Simulation summary

Ni$_5$O$_6$ (#12), (10-1) slab by r2SCAN+U+rVV10 -> ionization potential 5.59 eV
SnZnMgO$_4$ (#95), (001) slab by r²SCAN -> ionization potential 6.34 eV